Computed values

| formula | space group | case | theory | remark | result |
|---|---|---|---|---|---|
| Ba2Mn2FeCoP4 | C222 | at 9 GPa | HSEsol+SOC | - | N(E) within ~0.2 eV of E_F 0.366 states/eV per atom |
| MoGeSi | No. 65 | - | WC | - | N(E) within ~0.2 eV of E_F 0.134 states/eV per atom |
| MgTiCu₄ | No. 216 | - | HSE06 | - | N(E) within ~0.2 eV of E_F 0.392 states/eV per atom |
| MgLi₂SbS₄ | No. 121 | - | r²SCAN+SOC | - | N(E) within ~0.2 eV of E_F 0.412 states/eV per atom |
| ZrTa₂C | No. 65 | - | SG4 | - | N(E) within ~0.2 eV of E_F 0.495 states/eV per atom; mean Fermi speed 3.879 10⁵ m/s |
| NbZrCu₂ | No. 99 | - | r²SCAN | - | N(E) within ~0.2 eV of E_F 0.419 states/eV per atom; mean Fermi speed 4.700 10⁵ m/s |
| CaRh₂GaSi | No. 107 | under an applied pressure of 15 GPa | OFR2 | - | N(E) within ~0.2 eV of E_F 0.400 states/eV per atom |
| CdIr₂Sn₂ | No. 164 | (0001) in-plane biaxial strain of +1% | r²SCAN | - | N(E) within ~0.2 eV of E_F 0.401 states/eV per atom; strain energy per atom 2.470 meV atom⁻¹; average in-plane normal stress (+ tensile, − compressive) 1.981 GPa |
| Cd₂SnPbGe₂P₂As₂ | No. 1 | (100) in-plane biaxial strain of -0.8% | r²SCAN-L | - | N(E) within ~0.2 eV of E_F 0.065 states/eV per atom |
| MoCu₂Ag | No. 123 | - | HSE06 | - | N(E) within ~0.2 eV of E_F 0.353 states/eV per atom; mean Fermi speed 5.916 10⁵ m/s |
| W₃Fe₅ | No. 123 | under an applied pressure of 3 GPa | LDA | - | N(E) within ~0.2 eV of E_F 1.041 states/eV per atom; electron spin polarization in an energy window around E_F -6.87 %; max. atomic spin moment m_s 1.707 Bohr magnetons |
| Cd₂GaAl₂ | No. 10 | - | PBEsol | - | N(E) within ~0.2 eV of E_F 0.398 states/eV per atom; directionally averaged bare plasma frequency 10.09 eV; (ρλ)_avg over directions 6.739 10⁻¹⁶ Ω m² |
| W₂Ti | No. 65 | - | r²SCAN | - | N(E) within ~0.2 eV of E_F 1.061 states/eV per atom; directionally averaged bare plasma frequency 6.497 eV; (ρλ)_avg over directions 6.259 10⁻¹⁶ Ω m² |
| W₂PtNi | No. 25 | - | optB86b-vdW | - | N(E) within ~0.2 eV of E_F 0.703 states/eV per atom; mean Fermi speed 3.679 10⁵ m/s |
| Mg₂HfRh₄In | No. 123 | - | HSE06 | doubtful: the average over energy may be far from the value at the Fermi level itself, and can even change the other way | N(E) within ~0.2 eV of E_F 0.154 states/eV per atom |
| AgCuSi | No. 216 | - | LDA | - | N(E) within ~0.2 eV of E_F 0.364 states/eV per atom; mean Fermi speed 11.10 10⁵ m/s |
| CoIrAg | No. 107 | - | PBEsol | - | N(E) within ~0.2 eV of E_F 1.189 states/eV per atom; mean Fermi speed 2.737 10⁵ m/s; electron spin polarization in an energy window around E_F -4.17 %; Hill shear modulus 85.81 GPa; VRH-averaged elastic modulus E 224.4 GPa; second-order elastic constant C11 342.0 GPa |
| gamma-TiCu | P4/nmm | +2.4% biaxial strain in the (100) plane, other dimensions held | PBEsol | - | N(E) within ~0.2 eV of E_F 0.635 states/eV per atom; mean Fermi speed 3.782 10⁵ m/s; strain energy per atom 15.27 meV atom⁻¹; average in-plane normal stress (+ tensile, − compressive) 6.896 GPa |
| MgTaSb | No. 129 | lattice fixed to that of MgHfSb | WC | - | N(E) within ~0.2 eV of E_F 0.821 states/eV per atom |
| MgV₂Rh₃ | No. 123 | - | optB88-vdW | - | N(E) within ~0.2 eV of E_F 1.161 states/eV per atom; electron spin polarization in an energy window around E_F 3.30 %; max. atomic spin moment m_s 0.240 Bohr magnetons |
| In₄NPAs₂ | No. 156 | (10-10) in-plane biaxial strain of +1.5% | LDA | - | N(E) within ~0.2 eV of E_F 0.115 states/eV per atom |
| Sr2Ni2OSe2F2 | I4/mmm | at 12 GPa | LDA | - | N(E) within ~0.2 eV of E_F 0.498 states/eV per atom |
| Ca₂PtP | No. 38 | - | LDA | - | N(E) within ~0.2 eV of E_F 0.565 states/eV per atom; mean Fermi speed 2.991 10⁵ m/s |
| WMo₂ | No. 67 | lattice fixed to that of NbMo₂ | r²SCAN | - | N(E) within ~0.2 eV of E_F 0.534 states/eV per atom; directionally averaged bare plasma frequency 7.392 eV; (ρλ)_avg over directions 7.922 10⁻¹⁶ Ω m² |